Simulation summary

| Compound | System | Method | Remark | ¹¹⁵In C_Q [MHz] | ηQ |
|---|---|---|---|---|---|
| a-InGaZnO4 (cooling rate 270 K/ps) | In atom (bonded to 5 O; 3.92 Å from the defect) at an O vacancy (charge 0; the missing O was bonded to 1 In and 2 Ga; nearest metals Ga at 1.7 Å, In at 2.0 Å, Ga at 2.1 Å, Ga at 3.0 Å and Zn at 3.3 Å) | r²SCAN | such values missed their lab check, which had only other elements; a learned potential made the glass; the sign means little, as η is near 1 | -101 | 0.94 |